| Compound | Symmetry | System | Method | Remark | Result |
|---|---|---|---|---|---|
| Si₀.₅Ge₀.₅(100) surface with OH bound to the Si atom and H to the Ge atom of each dimer, on alternating sides of the row | - | C atom (in C8H26N4Sn; bonded to 3 H and N; one of 8 alike) of reacted Sn(NMe2)4 (turned into C8H26N4Sn (with H2 from the slab, on Ge)), coverage 0.82 per nm² | HSE06 ΔSCF on r2SCAN+rVV10 geometries | not checked against measurements; one random arrangement of the alloy; other products may be lower | C 1s BE shift vs. C bonded to 3 H and N in Sn(NMe2)4(g) -0.87 eV |
| clean Co(0001) | - | C atom (in C4O4W; bonded to O and W, and to 2 Co of the surface) of the adsorbed product of the step W(CO)5* → W(CO)4* + CO* (earlier: W(CO)6 dissociates at its bond to CO), coverage 1.19 per nm² | r2SCAN ΔSCF on r2SCAN+rVV10 geometries | its lab check passed, but had no case like this; the product may have lower forms | BE(C 1s) relative to the Fermi edge with single-line experimental calibration 285.11 eV |
| bilayer of H-MoSTe (S-Mo-Te from the bottom) on H-MoSTe (Te-Mo-S from the bottom) midway between AbA BcB and AbA CaC stacking | - | sites lettered from the bottom, anions in capitals | optB86b-vdW | not checked against measurements; sensitive to the choice of valence shells | ΔE relative to AbA BcB stacking 18.56 meV per unit cell; vertical separation between the closest atomic planes of neighboring layers 3.042 Å |
| reaction Rh(cod)(Cp)* → Rh(cyclo[CH2CH2CHCHCH2CHCHCH])(Cp)* + H* on Rh(111) precovered with 7.6 CO per nm² | - | 1.57 nm² cell, cod: 1,5-cyclooctadiene | harmonic transition-state theory on optB88-vdW//rev-vdW-DF2 | the same calculation in rev-vdW-DF2 missed its lab check on clean surfaces' barriers; the barrier may be too high, as the path starts above the reactants' lowest state; any barrier to entering the layer is left out; may be too fast, as any rise to the separated fragments isn't counted | common logarithm of the reaction probability per surface collision from the gas phase at 300 °C, layer blocking not included 0.0 |
| CH₃C(CH₂)OH on Al/Ru-terminated RuAl(110) | - | - | optB88-vdW//rev-vdW-DF2 | the same calculation in rev-vdW-DF2 missed its lab check | chemisorption or physisorption energy (negative if bound) -1.31 eV; formation energy referenced to gas-phase CH₄, H₂O and H₂ 2.00 eV |
| ML NbOI₂ (NbOI₂ structure) | - | at +1% biaxial strain, in a form with the cell's two metals shifted opposite ways, on the polar form's lattice | r²SCAN | not checked against measurements | E − E_polar 8.46 meV per 8-atom cell |
| I/NbSi₂(101̄2) (adatom, Si-terminated surface, preadsorbed F at 7.8 nm⁻²) | - | 1.53 nm² cell | RPBE//rev-vdW-DF2 | the same calculation in rev-vdW-DF2 missed its lab check on clean surfaces; the surface itself rearranges; the layer has a lower arrangement that the search missed | chemisorption or physisorption energy (negative if bound) -1.91 eV; change in adsorbate binding energy from the clean surface (positive = weakened, negative = strengthened) 0.34 eV |
| the aqueous cleavage of the Si-O bond of Si(CH2CH2CF3)(OH)2-OSiH3 (a cluster model of a low-k film or a silane's monolayer) by HF with H3O⁺ | - | 3 further explicit waters, etchant at 1 mol/L, its parts already together, associative path | LC-ωPBE-D3(BJ)/SMD//B3LYP-D4 | this method missed its lab check | ΔG‡ at 25 °C (maximum rise in G from the reactants or any prior minimum) 76.1 kJ/mol; log10 of the Eyring rate constant per bond (s⁻¹) at 25 °C and 1 M preassociated etchant -0.5 |
| polar Pca2₁ Hf₀.₅Zr₀.₅O₂ containing Er on 6.25% of cation sites together with compensating O-site vacancies on 1.56% of O sites | - | (001) film at +2% biaxial strain, one quasi-random Hf15Zr15Er2O63 cell, lowest unconstrained path found for polarization reversal in 32 formula units | r2SCAN+rVV10 | 4f levels left out | V‡ per cation site 34.92 Å^3; calculated band gap (at the transition state) 3.87 eV |
| O vacancy in the vicinity of the a-SiO₂/a-ZrO₂ interface | - | 0.6 Å into the amorphous ZrO2 from interface 2, at a site bonded to 1 Si + 2 Zr, Fermi level at the VBM of amorphous ZrO2, against O2 molecules | r²SCAN | one site in one model; includes a wider rearrangement of the stack; not checked against measurements | ΔE_f, charge state 0 6.33 eV; ΔE_f, charge state -2 14.41 eV |
| cubic rhodium aluminide (RhAl) | Pm3̄m | vacancy-mediated germanium diffusion, on Al's site, paired with a vacancy of Al, rich limits set by the pure elements or spontaneous vacancies, ignoring other compounds | PBEsol on r2SCAN geometries | the same calculation in r2SCAN missed its lab check; an upper bound; diffusion in real samples may be far faster | Q with thermal equilibrium vacancies (Rh-rich limit) 1.91 eV; Q with thermal equilibrium vacancies (Al-rich limit) 3.84 eV |
| amorphous Ga-Zn oxide (Ga:Zn = 5:1) | - | O atom (neighbours Ga at 1.82 Å (which has 4 O), Ga at 1.84 Å (4 O), Zn at 1.99 Å (4 O)), defect-free, quenched sample 5, 1 eV broadening, energy scale calibrated to ZnO's measured peak | LAK with a full core hole on r2SCAN geometries | not checked against measurements; a learned potential made the glass | oxygen K-edge photoabsorption cross section at peak 1 of 3 1.19 Mb; σ_peak (O K-edge, 2nd of 3 peaks) 0.44 Mb; maximum cross-section of the 3rd of 3 peaks in the O K-edge absorption spectrum 0.40 Mb |